DFT results

Within MS2, tetragonal LaC2 (I4/mmm) is found to have a formation energy of -0.2 eV per atom. Experimentally, it has a formation enthalpy of -17 kcal/mol (298 K).